Calculations on the reaction O-H* + Ge(OEt)4 → O-Ge(OEt)3* + EtOH (first ligand exchange) on α-cristobalite SiO2(101) surface with 4.9 single silanol groups/nm² (in-plane supercell area of 1.63 nm²) with rev-vdW-DF2//r2SCAN+rVV10 (remark: not checked against measurements) yield an E_ads before reaction (negative = bound) of -1.25 eV, a reaction energy from separated reactants to separated products of -0.79 eV and an E_rxn at the preferred site among those considered (non-interacting reactants to non-interacting products) of -0.91 eV.
With HSE06-D3(BJ)//r2SCAN+rVV10 with a ωB97M-V cluster correction, we obtain for the etch step (*Ge)GeBr3 + HBr(g) → *GeH + GeBr4(g) (HBr breaking the last Ge-Ge back bond; once the site has reacted with 2 HBr) on Ge(100)-(2×1), with one Br on each dimer atom (1.28 nm² cell) (remark: not checked against measurements; includes the strain of a crowded layer) an E_ads of the reactant (negative if bound) of -0.20 eV.
Calculations on the etch step (*Si)(*SiH)2Si(OH) + HF(g) → (*SiH)2SiF(OH) + *SiH (HF breaking the Si-Si back bond) on Si(110):H (1 H per top Si) (simulation cell of 1.25 nm²) with HSE06-D3(BJ)//r2SCAN+rVV10 with a ωB97M-V cluster correction (remark: not checked against measurements) yield an E_ads of the reactant (negative if bound) of -0.41 eV and a ΔE (separated reactants → product) of -0.97 eV.